At the LAK level, ordered Mg0.75Zn0.25S0.5Se0.5 in Fmm2, no. 42 (remark: doubtful: it includes the strain energy of another functional's geometry) shows an energy of mixing from Zn2SSe and Mg2SSe in the P-4m2 structure of 6.383 meV/atom.

According to PET-OMat-S+D3(BJ) (machine-learned potential), MgZn3S2Se2 in Fmm2 has an energy of mixing from Zn2SSe and Mg2SSe in the P-4m2 structure of 8.137 meV/atom.